formula & method & energy above the convex hull [meV per atom] & E_coh per atom [eV/atom] & volumetric mass density [g/cm^3] \\
\hline
Ruddlesden-Popper Ca4Ti3O10 & r2SCAN & 7 & 6.40 & 3.88 \\